First-principles data

[EAM (force field)] Fe5Ni6Cu intermetallic (Cmmm), (010) facet, film thickness 5.3 Å: surface energy = 1.75 J/m2
[PBEsol+DMFT] strontium cobalt antimonide (SrCo2Sb2) (I4/mmm): largest lasting moment of a d shell in the paramagnet = 0.513 μB, largest instantaneous moment of a d shell = 1.434 μB, mass enhancement of the quasiparticles = 1.865
[PET-MAD-S 1.6 (machine-learned potential)] SrPd2GeP (I4mm), Li(Pd) center, site fraction 1/10: substitution energy = 0.01 eV
[HSE12s] NbNi intermetallic (P4/mmm): density of states within about 0.2 eV of the Fermi level = 0.750 states/eV per atom, mean Fermi velocity = 5.452 10⁵ m/s
[GGA-PBEsol] RhIn2 intermetallic (Fm-3m): bulk modulus = 109 GPa
[GGA-PBEsol] CsK3H4S2Se2 (P1): mean electron mass = 0.36 m_e
[r2SCAN+D3(BJ)] Bi2Sb2Se3Te3 (C2/m): lattice constant a = 7.297 Å, lattice constant b = 4.214 Å, lattice constant c = 20.21 Å
[r²SCAN] Ga5AlAs2Sb4 (Cm), V(As)^0 center (next to 4 Ga), supercell of 36 atoms: largest shift of a host atom = 2.659 Å
[r²SCAN] Sr2Ir3Rh intermetallic (R-3m): calculated band gap = 0.00 eV
[r²SCAN] calcium manganese iodide (Ca2MnI6), ultrathin sheet: lattice constant a = 7.625 Å, height between the outermost atoms = 3.445 Å
[r2SCAN+rVV10] manganese cobalt silicide (Mn3Co8Si5) (Pm-3m): density of states within about 0.4 eV of the Fermi level = 0.228 states/eV per atom, spin polarisation near the Fermi level = 88.48 %, largest spin moment on one atom = 3.268 μB
[r2SCAN+rVV10] Cs2Cd2SPo2 (C2/m), (010) surface, 7.1 Å film (remark: doubtful: it includes the strain energy of another functional's geometry): surface energy = 0.37 J/m2